Relaxed structures from a DFT study of N on Te's site at the Cd core of the 30° Shockley partial in CdTe (F-43m)

They can include metastable forms and reference structures, such as a clean host or a free molecule. Learned potentials proposed many of the starting structures, and made any amorphous part.

The defect in the dipole's cell (Cd288NTe287, charge +1), relaxed in r2SCAN:
576
Lattice="24.8616 -22.7179 1.0841 23.4425 22.7179 -1.3517 0 0 18.5481" pbc="T T T"
Cd 33.185 11.804 -0.66
Cd 17.091 11.795 -0.558
Te 27.888 7.074 -0.457
Cd 22.49 7.998 -0.457
Cd 30.559 8.024 -0.516
Te 22.477 10.843 -0.489
Te 30.515 10.857 -0.545
Cd 25.159 11.791 -0.486
Te 25.175 14.635 -0.452
Te 17.125 14.653 -0.549
Cd 19.819 15.582 -0.465
Cd 27.853 15.59 -0.492
Cd 27.982 4.241 -0.366
Te 19.883 18.43 -0.375
Te 27.903 18.432 -0.396
Cd 22.578 19.385 -0.348
Cd 25.508 0.464 -0.168
Cd 36.148 4.271 -0.157
Te 30.898 -0.487 -0.142
Cd 33.524 0.542 -0.099
Cd 31.112 -3.321 0.094
Te 36.606 -4.166 0.185
Cd 36.595 -7.042 0.314
Cd 14.98 -3.349 0.329
Te 17.764 -8.057 0.35
Cd 12.404 -7.171 0.62
Cd 39.276 -3.224 0.618
Te 12.365 -4.356 0.735
Te 9.726 -8.087 0.753
Cd 7.138 -3.329 0.888
Te 47.611 -0.49 0.894
Te 39.406 -0.342 0.939
Cd 44.947 0.474 0.942
Te 7.275 -0.482 1.063
Cd 4.62 0.502 1.108
Te 4.88 3.331 1.336
Cd 39.314 4.227 1.424
Cd 7.583 4.273 1.364
Te 39.864 7.043 1.423
Te 7.657 7.118 1.444
Cd 10.363 8.021 1.544
Cd 37.231 1.399 1.559
Te 13.126 3.206 1.635
N 37.244 3.524 1.583
Cd 34.582 8.084 1.629
Cd 13.069 11.833 1.627
Te 15.765 7.074 1.72
Te 34.535 10.9 1.654
Cd 15.778 4.225 1.782
Te 31.919 7.086 1.783
Cd 18.454 8.007 1.81
Te 18.447 10.858 1.766
Te 26.502 10.852 1.833
Cd 21.135 11.792 1.826
Cd 29.177 11.804 1.779
Te 29.178 14.641 1.822
Te 21.252 3.296 1.916
Cd 31.98 4.245 1.889
Te 23.852 7.069 1.868
Cd 26.531 8.012 1.858
Te 21.162 14.64 1.852
Cd 23.847 15.589 1.871
Cd 26.594 19.403 1.935
Te 29.327 3.291 1.962
Cd 23.935 4.23 1.954
Te 23.912 18.433 1.963
Te 18.763 -0.492 2.101
Cd 13.634 0.386 2.129
Cd 21.437 0.463 2.104
Te 26.854 -0.493 2.163
Te 35.053 -0.33 2.181
Cd 29.515 0.466 2.153
Cd 27.048 -3.327 2.35
Te 24.372 -4.265 2.359
Te 32.547 -4.191 2.421
Cd 18.996 -3.318 2.406
Te 21.69 -19.416 2.531
Cd 24.373 -18.447 2.459
Te 24.467 -15.61 2.538
Cd 27.149 -14.654 2.509
Te 27.183 -11.809 2.521
Cd 29.866 -10.856 2.536
Te 21.772 -8.055 2.533
Te 29.872 -8.006 2.48
Cd 24.444 -7.105 2.47
Cd 32.558 -7.055 2.534
Cd 35.233 -3.208 2.463
Cd 19.09 -14.703 2.634
Te 35.247 -11.838 2.609
Cd 21.787 -10.896 2.569
Te 37.946 -8.017 2.641
Te 16.359 -4.301 2.61
Te 19.118 -11.861 2.674
Cd 16.418 -7.129 2.675
Cd 40.637 -7.087 2.835
Cd 13.775 -10.907 2.859
Te 13.76 -8.084 2.918
Te 40.678 -4.222 2.9
Cd 43.4 -3.332 3.023
Cd 8.411 -7.129 3.086
Cd 11.093 -3.303 3.074
Te 8.434 -4.295 3.194
Te 43.557 -0.488 3.235
Cd 40.925 0.537 3.225
Te 11.162 -0.483 3.274
Cd 8.557 0.563 3.376
Cd 36.197 4.224 3.371
Te 3.337 -0.472 3.451
Cd 0.664 0.477 3.486
Te 41.036 3.344 3.562
Te 8.949 3.362 3.688
Cd 38.565 8.081 3.717
Cd 11.703 4.242 3.862
Te 35.939 7.042 3.875
Te 11.7 7.088 3.887
Cd 14.399 8.005 4.031
Te 14.408 10.867 3.96
Cd 33.188 11.817 3.985
Te 17.22 3.309 4.118
Te 33.484 3.38 4.133
Te 19.82 7.089 4.143
Cd 30.558 8.028 4.088
Te 22.482 10.858 4.15
Te 30.518 10.862 4.092
Cd 17.095 11.806 4.077
Te 17.119 14.663 4.072
Cd 27.858 15.601 4.149
Cd 19.9 4.252 4.227
Te 27.887 7.075 4.176
Cd 22.507 8.017 4.185
Cd 25.165 11.802 4.153
Te 25.18 14.644 4.187
Cd 19.817 15.579 4.169
Te 27.912 18.443 4.246
Te 25.298 3.292 4.286
Cd 27.967 4.24 4.269
Te 19.879 18.428 4.253
Cd 22.574 19.385 4.284
Te 22.801 -0.481 4.445
Cd 33.499 0.578 4.406
Te 14.938 -0.505 4.548
Te 30.892 -0.481 4.478
Cd 17.557 0.506 4.469
Cd 25.476 0.461 4.457
Cd 28.402 -18.445 4.749
Te 20.345 -4.262 4.731
Te 28.432 -4.249 4.676
Cd 23.011 -3.312 4.664
Cd 31.116 -3.316 4.717
Te 25.711 -19.404 4.768
Cd 20.294 -18.453 4.812
Te 28.491 -15.603 4.823
Cd 25.823 -10.877 4.835
Te 25.81 -8.034 4.789
Cd 20.427 -7.098 4.847
Cd 28.488 -7.093 4.788
Te 36.624 -4.171 4.817
Te 20.443 -15.623 4.941
Cd 23.12 -14.665 4.855
Cd 31.184 -14.662 4.855
Te 23.145 -11.826 4.882
Te 31.215 -11.811 4.855
Cd 33.909 -10.887 4.928
Te 33.916 -8.021 4.858
Cd 36.595 -7.048 4.939
Cd 15.031 -3.309 4.927
Cd 17.797 -10.887 4.996
Te 17.764 -8.057 4.99
Te 15.124 -11.821 5.165
Cd 12.418 -7.151 5.246
Te 12.415 -4.329 5.338
Cd 39.335 -3.359 5.254
Te 9.74 -8.073 5.394
Cd 7.146 -3.309 5.525
Te 47.589 -0.488 5.514
Te 39.619 -0.503 5.586
Cd 44.926 0.479 5.557
Te 7.365 -0.468 5.745
Cd 12.475 0.39 5.687
Cd 4.689 0.488 5.786
Te 4.892 3.326 5.979
Cd 7.597 4.266 6.016
Cd 39.909 4.323 5.977
Te 39.915 7.146 6.038
Te 37.195 3.511 6.078
Te 7.662 7.11 6.097
Cd 37.242 0.765 6.176
Te 13.021 3.201 6.171
Cd 10.374 7.995 6.231
Cd 34.588 8.004 6.193
Te 34.549 10.842 6.266
Cd 13.06 11.831 6.265
Cd 15.738 4.126 6.391
Cd 32.029 4.264 6.417
Te 15.735 7.005 6.355
Te 31.914 7.09 6.404
Cd 18.415 7.978 6.449
Te 18.432 10.836 6.401
Cd 29.181 11.807 6.416
Te 23.862 7.076 6.508
Cd 26.541 8.019 6.494
Te 26.505 10.857 6.471
Cd 21.12 11.777 6.467
Te 21.151 14.628 6.488
Te 29.184 14.645 6.46
Cd 23.836 15.58 6.509
Te 21.264 3.3 6.563
Te 29.364 3.299 6.572
Cd 23.944 4.238 6.6
Te 23.898 18.425 6.597
Cd 26.58 19.392 6.572
Te 18.835 -0.5 6.804
Te 26.85 -0.484 6.785
Te 34.855 -0.486 6.779
Cd 21.494 0.471 6.78
Cd 29.514 0.472 6.774
Te 24.376 -4.254 6.986
Cd 27.052 -3.317 6.981
Te 21.651 -19.407 7.123
Cd 24.343 -18.454 7.076
Cd 27.138 -14.662 7.138
Te 29.849 -8.03 7.113
Cd 24.454 -7.093 7.104
Te 32.497 -4.25 7.054
Cd 18.992 -3.338 7.051
Cd 35.188 -3.331 7.1
Te 24.456 -15.616 7.166
Te 27.17 -11.819 7.154
Cd 21.816 -10.868 7.205
Cd 29.854 -10.878 7.166
Te 21.78 -8.032 7.167
Cd 32.536 -7.105 7.165
Cd 19.144 -14.642 7.27
Te 35.245 -11.856 7.259
Te 19.143 -11.814 7.311
Te 37.943 -8.022 7.275
Cd 16.413 -7.112 7.309
Te 16.343 -4.287 7.255
Cd 13.768 -10.901 7.49
Cd 40.646 -7.135 7.487
Te 13.753 -8.078 7.555
Te 40.706 -4.276 7.571
Cd 8.417 -7.119 7.725
Cd 11.13 -3.353 7.677
Cd 43.418 -3.352 7.667
Te 8.448 -4.284 7.83
Te 43.618 -0.508 7.89
Cd 40.995 0.513 7.907
Te 11.391 -0.568 8.054
Te 3.293 -0.481 8.062
Cd 0.628 0.484 8.105
Cd 8.703 0.49 8.101
Te 8.964 3.309 8.34
Te 41.166 3.317 8.288
Cd 38.599 8.079 8.369
Cd 11.731 4.091 8.533
Cd 35.895 4.358 8.492
Te 11.715 6.982 8.544
Te 35.916 7.163 8.554
Te 14.401 10.849 8.592
Cd 33.201 11.778 8.594
Cd 14.385 7.987 8.656
Cd 30.564 8.02 8.731
Te 30.523 10.851 8.725
Cd 17.09 11.784 8.717
Te 17.124 14.639 8.727
Te 17.162 3.274 8.758
Te 33.3 3.31 8.8
Te 19.804 7.06 8.773
Te 27.895 7.071 8.811
Cd 22.491 7.999 8.82
Te 22.475 10.844 8.787
Cd 25.157 11.791 8.793
Te 25.172 14.635 8.824
Cd 19.818 15.571 8.81
Cd 27.851 15.589 8.786
Te 25.324 3.296 8.919
Cd 19.86 4.213 8.86
Cd 27.998 4.238 8.887
Te 19.888 18.42 8.903
Te 27.899 18.432 8.881
Cd 22.582 19.381 8.928
Te 14.685 -0.604 9.029
Cd 17.369 0.452 9.039
Te 22.844 -0.484 9.103
Te 30.858 -0.507 9.115
Cd 25.51 0.466 9.102
Cd 33.484 0.505 9.09
Te 28.413 -4.262 9.313
Cd 23.022 -3.318 9.301
Te 25.691 -19.399 9.389
Cd 28.385 -18.446 9.372
Te 25.804 -8.036 9.427
Cd 28.484 -7.105 9.427
Te 20.356 -4.262 9.372
Cd 31.097 -3.342 9.356
Cd 20.407 -18.445 9.488
Te 28.478 -15.604 9.455
Cd 23.141 -14.659 9.496
Cd 31.165 -14.654 9.486
Te 23.151 -11.821 9.521
Te 31.207 -11.808 9.49
Cd 25.829 -10.878 9.475
Te 33.912 -8.021 9.496
Cd 20.43 -7.097 9.489
Te 36.621 -4.19 9.459
Te 20.464 -15.613 9.579
Cd 17.798 -10.878 9.634
Cd 33.9 -10.878 9.559
Te 17.765 -8.049 9.622
Cd 36.598 -7.067 9.582
Cd 14.982 -3.352 9.601
Te 15.125 -11.818 9.796
Cd 12.404 -7.175 9.893
Cd 39.332 -3.371 9.891
Te 9.732 -8.108 10.023
Te 12.366 -4.36 10.01
Cd 7.135 -3.331 10.168
Te 39.609 -0.505 10.222
Te 47.626 -0.493 10.169
Cd 44.967 0.471 10.221
Te 7.271 -0.484 10.34
Cd 4.615 0.501 10.382
Te 4.867 3.331 10.608
Cd 7.573 4.269 10.638
Cd 39.927 4.356 10.63
Te 7.651 7.113 10.718
Te 39.924 7.164 10.693
Cd 37.236 0.755 10.843
Cd 10.358 8.014 10.819
Te 13.126 3.205 10.909
Te 37.222 3.509 10.893
Cd 34.564 8.062 10.896
Te 34.541 10.884 10.924
Cd 13.064 11.82 10.902
Te 15.764 7.074 10.995
Te 18.443 10.857 11.046
Cd 15.778 4.224 11.056
Cd 31.969 4.265 11.131
Te 23.86 7.067 11.142
Te 31.909 7.089 11.056
Cd 18.453 8.006 11.086
Cd 26.54 8.006 11.132
Te 26.508 10.846 11.106
Cd 21.131 11.791 11.103
Cd 29.186 11.796 11.053
Te 21.158 14.638 11.132
Te 29.182 14.633 11.095
Cd 23.843 15.588 11.147
Te 21.265 3.299 11.191
Te 29.324 3.285 11.231
Cd 23.954 4.228 11.231
Te 23.908 18.432 11.243
Cd 26.59 19.402 11.212
Te 18.767 -0.489 11.376
Te 26.85 -0.493 11.437
Te 34.854 -0.499 11.44
Cd 13.637 0.384 11.399
Cd 21.443 0.465 11.38
Cd 29.512 0.459 11.425
Te 24.369 -4.258 11.632
Cd 27.045 -3.326 11.622
Cd 24.39 -18.451 11.733
Cd 24.452 -7.096 11.744
Te 32.49 -4.259 11.693
Cd 35.184 -3.355 11.743
Cd 18.999 -3.316 11.68
Te 21.706 -19.416 11.805
Te 24.467 -15.613 11.811
Cd 27.149 -14.663 11.783
Te 27.175 -11.82 11.795
Cd 21.816 -10.869 11.843
Cd 29.858 -10.881 11.81
Te 21.778 -8.034 11.807
Te 29.848 -8.034 11.753
Cd 32.535 -7.115 11.809
Cd 19.165 -14.635 11.91
Te 19.141 -11.809 11.949
Te 35.241 -11.846 11.884
Te 37.943 -8.031 11.918
Cd 16.418 -7.128 11.948
Te 16.36 -4.301 11.884
Cd 13.779 -10.912 12.132
Cd 40.643 -7.135 12.129
Te 13.761 -8.09 12.192
Te 40.698 -4.275 12.215
Cd 43.412 -3.354 12.308
Cd 11.094 -3.305 12.347
Cd 8.419 -7.145 12.356
Te 8.437 -4.307 12.466
Te 11.162 -0.485 12.544
Te 43.605 -0.508 12.523
Cd 40.983 0.518 12.558
Te 3.337 -0.473 12.729
Cd 8.557 0.562 12.651
Cd 0.664 0.478 12.769
Te 41.163 3.32 12.941
Te 8.946 3.362 12.96
Cd 38.602 8.077 13.044
Cd 11.701 4.241 13.135
Te 11.698 7.087 13.162
Te 35.917 7.167 13.219
Te 14.405 10.866 13.238
Cd 35.901 4.364 13.316
Cd 14.397 8.004 13.306
Cd 33.202 11.795 13.268
Te 17.223 3.309 13.39
Te 19.822 7.089 13.416
Cd 30.562 8.019 13.388
Te 22.484 10.857 13.423
Te 30.527 10.853 13.368
Cd 17.093 11.801 13.362
Cd 25.167 11.799 13.424
Te 17.119 14.657 13.377
Cd 27.86 15.598 13.42
Te 33.301 3.308 13.471
Cd 19.904 4.251 13.499
Te 27.894 7.066 13.454
Cd 22.51 8.015 13.457
Te 25.181 14.642 13.46
Cd 19.816 15.577 13.452
Te 19.877 18.426 13.549
Te 27.913 18.441 13.519
Te 25.32 3.294 13.567
Cd 27.998 4.232 13.566
Cd 22.57 19.384 13.566
Te 22.807 -0.477 13.722
Cd 17.557 0.506 13.744
Cd 25.483 0.461 13.739
Te 14.939 -0.508 13.819
Te 30.862 -0.509 13.76
Cd 33.486 0.503 13.764
Cd 23.013 -3.309 13.942
Cd 28.396 -18.45 14.028
Te 20.346 -4.257 14.007
Te 28.411 -4.263 13.952
Cd 31.094 -3.343 13.996
Te 25.703 -19.403 14.057
Cd 20.406 -18.446 14.141
Te 28.489 -15.607 14.1
Cd 23.138 -14.659 14.136
Cd 31.182 -14.668 14.131
Te 31.212 -11.818 14.132
Cd 25.827 -10.879 14.112
Te 25.803 -8.038 14.065
Te 33.914 -8.034 14.136
Cd 20.429 -7.093 14.125
Cd 28.482 -7.105 14.065
Te 36.621 -4.189 14.1
Te 20.462 -15.614 14.223
Te 23.15 -11.822 14.158
Cd 33.908 -10.898 14.206
Cd 36.595 -7.065 14.221
Cd 15.032 -3.312 14.201
Cd 17.799 -10.876 14.279
Te 17.764 -8.047 14.268
Te 15.127 -11.819 14.443
Cd 12.419 -7.155 14.52
Cd 39.33 -3.348 14.534
Te 12.416 -4.332 14.611
Te 9.744 -8.09 14.668
Cd 7.148 -3.313 14.795
Te 47.593 -0.489 14.798
Te 39.612 -0.49 14.874
Cd 44.933 0.482 14.862
Te 7.366 -0.471 15.018
Cd 12.478 0.39 14.957
Cd 4.691 0.488 15.063
Te 4.894 3.326 15.255
Cd 7.599 4.267 15.291
Cd 39.916 4.315 15.307
Te 13.022 3.201 15.443
Te 7.663 7.112 15.374
Te 39.917 7.141 15.351
Cd 37.249 0.779 15.522
Cd 10.375 7.998 15.507
Cd 13.061 11.837 15.544
Te 15.735 7.005 15.629
Cd 34.578 8.022 15.585
Te 34.547 10.856 15.577
Te 37.214 3.522 15.699
Cd 15.738 4.127 15.662
Te 31.911 7.083 15.707
Cd 18.416 7.976 15.723
Te 18.435 10.833 15.681
Te 26.507 10.855 15.742
Cd 21.122 11.777 15.741
Cd 29.183 11.805 15.688
Te 29.186 14.644 15.73
Te 21.267 3.299 15.835
Cd 32.043 4.26 15.847
Te 23.863 7.074 15.781
Cd 26.542 8.016 15.77
Te 21.155 14.626 15.766
Cd 23.839 15.579 15.782
Cd 26.583 19.391 15.845
Te 29.374 3.295 15.89
Cd 23.947 4.236 15.871
Te 23.902 18.424 15.874
Te 18.834 -0.499 16.079
Te 26.857 -0.484 16.068
Te 34.859 -0.484 16.097
Cd 21.494 0.471 16.055
Cd 29.524 0.467 16.075
Te 24.375 -4.254 16.264
Te 32.486 -4.254 16.329
Cd 18.992 -3.338 16.329
Cd 27.052 -3.317 16.264
Cd 24.352 -18.454 16.381
Cd 27.141 -14.662 16.417
Te 27.17 -11.819 16.433
Cd 29.853 -10.879 16.442
Te 21.779 -8.033 16.443
Te 29.847 -8.032 16.39
Cd 24.454 -7.094 16.382
Cd 32.533 -7.107 16.439
Cd 35.174 -3.334 16.373
Te 21.664 -19.41 16.48
Te 24.459 -15.615 16.451
Te 35.247 -11.854 16.539
Cd 21.816 -10.869 16.482
Te 16.343 -4.285 16.532
Cd 19.145 -14.643 16.552
Te 19.143 -11.815 16.587
Te 37.942 -8.015 16.561
Cd 16.413 -7.11 16.589
Cd 13.771 -10.901 16.772
Te 13.754 -8.078 16.831
Cd 40.635 -7.097 16.776
Te 40.674 -4.234 16.878
Cd 11.131 -3.352 16.948
Cd 43.393 -3.335 16.948
Cd 8.419 -7.121 16.991
Te 8.45 -4.285 17.099
Te 43.574 -0.492 17.17
Cd 40.96 0.571 17.243
Te 11.393 -0.567 17.324
Te 3.295 -0.482 17.338
Cd 0.631 0.483 17.388
Cd 8.706 0.491 17.371
Te 8.969 3.31 17.612
Te 41.05 3.356 17.695
Cd 38.568 8.078 17.694
Cd 11.735 4.093 17.805
Te 11.718 6.984 17.819
Te 35.927 7.075 17.89
Cd 14.387 7.99 17.931
Te 14.404 10.854 17.868
Te 17.159 3.274 18.03
Te 19.804 7.058 18.046
Cd 19.857 4.211 18.129
Te 25.312 3.294 18.198
Te 33.435 3.346 18.165
Te 14.681 -0.602 18.305
Cd 17.366 0.452 18.312
Te 22.842 -0.487 18.378
Te 20.356 -4.267 18.649
Te 28.427 -4.253 18.591
Cd 23.021 -3.322 18.579
Te 25.706 -19.402 18.683
Cd 28.396 -18.441 18.653
Te 28.483 -15.6 18.733
Te 25.808 -8.034 18.704
Cd 28.488 -7.097 18.705
Cd 20.299 -18.457 18.809
Cd 23.126 -14.665 18.776
Cd 31.169 -14.647 18.763
Te 23.146 -11.826 18.798
Te 31.211 -11.8 18.767
Cd 25.824 -10.877 18.753
Cd 33.902 -10.865 18.837
Te 33.913 -8.006 18.773
Cd 20.428 -7.102 18.767
Te 20.45 -15.624 18.862
Cd 17.796 -10.886 18.915
Te 15.123 -11.822 19.075
